Q: What does DFT-PBEsol give for 4H-SiC?
A: The energy relative to the R3m structure is -0.11 meV/atom.